Simulation summary

(100)-oriented olivine-type Mg2SiS4 surface by r2SCAN+rVV10 => E_vac − E_VBM 6.8 eV
MgGaF5 [#20] by DFT-r2SCAN => calculated density 4.09 g/cm^3, decomposition energy ΔEd (compound minus competing phases) 17 meV per atom, E_coh per atom 4.56 eV atom⁻¹
Hf3N [#167], P at infinite dilution by DFT-r2SCAN => enthalpy of dissolution per P atom -1.78 eV, solution enthalpy ΔH_sol of P at the solid solubility limit 1.50 eV, P impurity relaxation volume Ω_rel 14.3 Å^3
BiSbSi2Te6 [#146] by r2SCAN+rVV10 => net spin moment 0.0 μB per atom
ordered TiGe0.5Si1.5 [#20] by DFT-r2SCAN => shear modulus μ 115 GPa, modulus of elasticity 271 GPa
(110)-oriented Tb5Zn4Tl surface [#123] by DFT-r2SCAN => ΔE_ads of undissociated NH3 at the r²SCAN level -1.06 eV
tetraindium tritelluride [#58], interstitial N atom (N_i) by the study of a defect (r2SCAN+rVV10, against HSE06's band edges) => defect formation energy for a midgap Fermi level, minimized over the allowed atomic chemical potentials 3.02 eV, interstitial formation energy at mid-gap (elemental reference) 1.99 eV
(010)-oriented Cs2NiAs2 surface [#63], non-spin-polarized by DFT-r2SCAN => E_vac − E_VBM 1.4 eV
In5SnSb3Te [#20] by the study of doping limits (r2SCAN+rVV10, against HSE06's band edges) => p-type doping limit above the VBM 0.27 eV, upper limit of the Fermi level under n-type doping, measured down from the CBM -0.15 eV
Ca2Pd3Ge [R-3m] by r2SCAN+rVV10 => bulk modulus B0 104 GPa
Ta2PtTe7 [#12] by r2SCAN+D4 => V/N 28 Å³/atom
CaO2 [I4/mmm] by DFT-HSE06 => calculated Eg (direct) 5.05 eV, calculated density 3.26 g/cm^3, decomposition energy ΔEd (compound minus competing phases) 110 meV per atom; vs experiment: density = 3.23 g/cm³
InB15As8P8 [C2] by r2SCANh => calculated electronic band gap Eg with SOC included 1.22 eV, calculated density 4.38 g/cm^3, decomposition energy ΔEd (compound minus competing phases) 144 meV per atom
Ca3Al3SbSi2O14 [P321] by DFT-HSE06 => net spin moment 0.0 μB per atom
MgHfCl6 [#163] by r2SCAN+rVV10 => calculated density 3.43 g/cm^3, decomposition energy ΔEd (compound minus competing phases) -17 meV per atom, E_coh per atom 4.26 eV atom⁻¹
In2SnO5 [Cmcm] by DFT-HSE06 => calculated Eg (direct) 3.03 eV, calculated electronic band gap Eg with SOC included 2.92 eV
CaInSb [Cmcm] by r2SCAN+rVV10 => heat of formation -0.8 eV atom⁻¹
beta-gallium(III) selenide [#9], Ge on the Se site (GeSe) by the study of a defect (r2SCAN, against HSE06's band edges) => defect formation energy for a midgap Fermi level, minimized over the allowed atomic chemical potentials 1.36 eV, defect formation energy at mid-gap on the lowest-energy site under the most favorable growth conditions 1.36 eV
Sr2ZnSi [P21/m] by DFT-r2SCAN => net spin moment 0.0 μB per atom
CaPd2Cu3 [P6/mmm], (20-21) surface by DFT-r2SCAN => surface energy γ 1.4 J/m2
ZnSnAsP [I212121] by r2SCAN+rVV10 => calculated density 5.10 g/cm^3, decomposition energy ΔEd (compound minus competing phases) 4 meV per atom, E_coh per atom 3.18 eV atom⁻¹
BiOS [#139] by optB86b-vdW => V/N 19 Å³/atom
ilmenite-type calcium stannate, ion: O, by: vacancy, directions: 3 by a learned potential (on structures that it relaxed and DFT didn't) => O vacancy migration barrier for 3D diffusion (machine-learning potential) 1.62 eV
BeB2C2 [#59] by DFT-HSE06 => heat of formation -0.1 eV atom⁻¹